At the MACE-MPA-0 (machine-learned potential) level, tetragonal Au<sub>2</sub>HgO<sub>4</sub> [I4<sub>1</sub>/a] shows a formation energy per atom of -0.30 eV atom⁻¹.
At the DFT-LDA level, rhombohedral LiYPo<sub>2</sub> [R-3m] shows a computed maximum bandgap in the neighbourhood of the Fermi energy of 0.730 eV and a computed energy gap between occupied and unoccupied states of 0.730 eV.
At the HSE06 hybrid DFT level, a (001) film of BaSnCuSe3 (about 9 Å thick (on the ordered crystal's own axes), with Te for the outermost Se) shows a density of states N(E) averaged over approximately E<sub>F</sub> ± 0.2 eV of 0.190 states/eV per atom.
According to r2SCAN meta-GGA, a (001) film of RhAsTe (about 12 Å thick, with Bi for the outermost As) has an E<sub>vac</sub> − E<sub>VBM</sub> of 4.56 eV.